DFT results

At the PET-MAD-S 1.6 (machine-learned potential) level, Ga3AlNP3 (R3m) shows an atomic volume of 18.0 Å³/atom.